Simulation summary

Crystal  Symmetry  Method  N(E_F) with SOC [per eV per atom]
Y8NiTe4Se3  R-3m  r²SCAN+rVV10  0.35